tetragonal TlAlTe2 (I-42d, No. 122) was studied in HSEsol, where its net magnetization equals 0.0 μB/atom.
tetragonal CsAgTe (I4/mmm, No. 139) was studied in r²SCAN+rVV10, where its net magnetization equals 0.0 μB/atom.
tetragonal LiZnAl3P4 (P-42m, No. 111) was studied in r²SCANh, where its net magnetization equals 0.0 μB/atom.
Within r²SCAN, orthorhombic HfTiB4 (Immm, No. 71) is found to have a net magnetization of 0.0 μB/atom.
Within HSE06, ZrGeF6 (R3) is found to have a net magnetization of 0.0 μB/atom.
tetragonal LiIrPtZn (I4/mmm, No. 139) was studied in r²SCAN+rVV10 (remark: the magnetic order is undecided), where its net magnetization equals 0.1 μB/atom.
Within r²SCAN, FeZn3 (Pm-3m) is found to have a net magnetization of 0.6 μB/atom.
tetragonal U2Co2Sn (P4/mbm, No. 127) was studied in r²SCAN, where its net magnetization equals 0.6 μB/atom.
Within r²SCAN, monoclinic NaBrF2 (C2/m, No. 12) is found to have a net magnetization of 0.0 μB/atom.
rhombohedral CrVF6 (R-3, No. 148) was studied in r²SCAN+rVV10, where its net magnetization equals 0.6 μB/atom.
Within r²SCAN, TlInS2-III is found to have a net magnetization of 0.0 μB/atom.
Within r²SCAN, NbFeGa (Cmcm) (remark: the magnetic order is undecided) is found to have a net magnetization of 0.0 μB/atom.
Within PBE, Ti2CoCu3Al2 (Pn-3m) is found to have a net magnetization of 0.0 μB/atom.
Within r²SCAN, trigonal OsReBr6 (P-31m, No. 162) is found to have a net magnetization of 0.0 μB/atom.
Within HSE06, phenakite (Be2SiO4) is found to have a net magnetization of 0.0 μB/atom.
Within r²SCAN, orthorhombic NaTiO(AsO4) (Cmme, No. 67) is found to have a net magnetization of 0.0 μB/atom.